rhombohedral YOF in No. 166, Sc atom occupying an Y lattice site (ScY) by r2SCAN (remark: this charge state isn't settled; may be far off, from a poor partition) => Q_Bader(Sc), q = +3 2.18 e, Q_Bader(Sc), q = +2 2.18 e, Q_Bader(Sc), q = -3 2.08 e
wurtzite CdSe, Sc atom occupying a Cd lattice site (ScCd) by r²SCAN+rVV10 => Q_Bader(Sc), q = +1 1.80 e
rhombohedral Bi2Se3 in R-3m, Sc on Bi's site by r²SCAN+rVV10 => Q_Bader(Sc), q = 0 1.80 e